Simulation summary

compound & case & method & remark & result \\
\hline
low-density non-crystalline InGaZnO$_4$ (mass density 4.75 g/cm³) & O atom (bonded to 2 In, 1 Ga and 1 Zn; 3.27 Å from the defect) at an O vacancy (charge +2; the missing O was bonded to 1 In, 1 Ga and 1 Zn; nearest metals Zn at 1.7 Å, In at 2.3 Å, Ga at 2.3 Å, Ga at 3.3 Å and Zn at 3.5 Å) & HSE06 on r2SCAN geometries & such values missed their lab check; a learned potential made the glass; the sign means little, as η is near 1 & ¹⁷O C_Q 2.63 MHz \\
amorphous In-Ga-Zn-O (In:Ga:Zn = 3:1:2) & O atom (bonded to 4 In at 2.06 to 2.36 Å), undefected host, quenched structure no. 6 & HSE06 on r2SCAN geometries & such values missed their lab check; a learned potential made the glass & ¹⁷O C_Q 2.17 MHz \\
amorphous In-Ga-Zn oxide (In:Ga:Zn = 2:1:1) & O atom (bonded to 3 In and 1 Ga at 1.99 to 2.44 Å), defect-free, quenched sample 3 & r2SCAN with semicore states & such values missed their lab check; a learned potential made the glass & ¹⁷O C_Q -2.54 MHz \\
amorphous In-Ga-Zn-O (In:Ga:Zn = 1:3:2) & O atom (bonded to 2 Ga and 1 Zn; 2.62 Å from the defect) at an O vacancy holding one H (charge -1; as H on metal; the missing O was bonded to 2 Ga and 1 Zn; nearest metals Zn at 1.2 Å, Ga at 1.8 Å, Ga at 2.2 Å, Zn at 3.1 Å and Zn at 3.6 Å) & r2SCAN & such values missed their lab check; a learned potential made the glass; metals trap two of the electrons, and in HSE06 such forms are almost never as stable as charge +1; includes a lasting rearrangement of the glass & ¹⁷O C_Q 3.14 MHz; asymmetry η$_Q$ of the quadrupole coupling tensor 0.23 \\
amorphous In-Ga-Zn-O (In:Ga:Zn = 1:1:4) & O atom (bonded to 1 Ga and 2 Zn; 3.01 Å from the defect) at an O vacancy (charge +2; the missing O was bonded to 4 Zn; nearest metals Zn at 2.0 Å, Zn at 2.1 Å, Zn at 2.2 Å, Zn at 2.8 Å and Zn at 3.3 Å) & LAK on r2SCAN geometries & such values missed their lab check; a learned potential made the glass & ¹⁷O C_Q 2.84 MHz \\